DFT results

Compound; Space group; Case; Method; Remark; Result; lab value
ordered Ga0.5Al0.5Sb; C222, No. 21; point defect Te(Sb), x_Te = 6.25%; N12; -; density of states within about 0.4 eV of the Fermi level 0.380 states/eV per atom; -
ordered In0.5Al0.5S; I4/mcm, No. 140; -; r2SCAN; -; "lattice constant a 7.906 Å; lattice constant c 5.841 Å"; -
titanium gallium carbide (Ti8GaC4); C2/m, No. 12; point defect Ta(Ti) (site 2 of 2), substituted fraction x = 1/16; PBEsol; doubtful: it relaxed to a cell whose proportions differ from the given one's by over 8%; substitution energy 0.2 eV; -
intermetallic LaScNi2Sn2; P-3m1, No. 164; -; LDA; doubtful: it includes the strain energy of another functional's geometry; formation energy -0.7 eV per atom; -
intermetallic MgHfIr2; P4/mmm, No. 123; (110) face, slab thickness = 9.1 Å; r²SCAN+SOC; doubtful: it includes the strain energy of another functional's geometry; surface energy 2.1 J/m²; -
PdAsO4; I41md; Pb substituting for As, 1 in 6; r2SCAN; -; substitution energy 0.8 eV; -
Sr5Ca3Ni4; P1; -; PET-OMat-S (machine-learned potential); -; formation energy -0.1 eV per atom; -
Zr6CN2; P-31m, No. 162; neutral point defect V(Zr), calculated in a cell of 27 atoms; HSE06; -; density of states within about 0.4 eV of the Fermi level 0.525 states/eV per atom; -
Ba3Si2GeO9; R-3m, No. 166; -; SCAN+rVV10; -; hole mass (harmonic mean over directions) 1.630 m_e; -
MgZn5S5Te; P3m1, No. 156; point defect I(S) (site 5 of 5), substituted fraction x = 1/15; r²SCAN+D4; -; "computed widest gap near the Fermi level 0.602 eV; computed gap between filled and empty levels 0.000 eV"; -
In4Ga4SSe7; P1, No. 1; -; rVV10; doubtful: it relaxed to a cell whose proportions differ from the given one's by over 8%; computed gap between filled and empty levels 0.033 eV; -
aluminum antimonide (AlSb); P42/mnm, No. 136; (101) face, slab thickness = 11.3 Å; HSE06; -; computed band gap 1.4 eV; bulk AlSb (phase not stated): band gap 1.6 eV (indirect, conduction minimum at X)